First-principles data

MnNH [P4/nmm] / r2SCAN+rVV10 / lead of parallel spins over the best other order -666 meV per magnetic atom
Fe2O5P [I41md, #109] / r2SCAN+U / largest altermagnetic splitting 0.56 eV / mean altermagnetic splitting 0.204 eV / lead of the best altermagnetic order over the best other 25.8 meV per magnetic atom